| crystal | symmetry | functional | result |
|---|---|---|---|
| ordered Mg₀.₂₅Zn₀.₂₅Hg₀.₅S₀.₂₅Te₀.₇₅ | Amm2, #38 | GGA-PBEsol | GH 14.07 GPa; modulus of elasticity (Hill average) 38.12 GPa; ω_max(Γ) of the simulation cell 292.4 1/cm; ΔE_mix vs. Amm2 MgZn₃STe₃ and Amm2 MgHg₃STe₃ 15.92 meV atom⁻¹; ν (Hill average) 0.355; polycrystalline P-wave velocity 3.161 km s⁻¹ |
| AgHg₂GaSe₃S | Cm, #8 | PET-OMat-S (machine-learned potential) | GH 16.00 GPa; modulus of elasticity (Hill average) 43.04 GPa; ω_max(Γ) of the simulation cell 292.2 1/cm; ΔE_mix vs. I4̄2m AgHg₂GaSe₄ and I4̄2m AgHg₂GaS₄ 2.169 meV atom⁻¹; ν (Hill average) 0.345; polycrystalline P-wave velocity 3.238 km s⁻¹ |
| HfIrCuAl | F4̄3m, #216 | PET-OMAD-S (machine-learned potential) | GH 30.29 GPa; modulus of elasticity (Hill average) 85.87 GPa; c11 192.8 GPa; c12 163.6 GPa; c44 49.18 GPa; ν (Hill average) 0.417 |
| Ba₂Sn₃PbTe₆ | Cm, #8 | PET-MAD-S 1.6 (machine-learned potential) | GH 20.22 GPa; modulus of elasticity (Hill average) 51.09 GPa; ω_max(Γ) of the simulation cell 125.9 1/cm; ΔE_mix vs. P3̄m1 BaPb₂Te₃ and P3̄m1 BaSn₂Te₃ 1.480 meV atom⁻¹; ν (Hill average) 0.263; polycrystalline P-wave velocity 3.221 km s⁻¹ |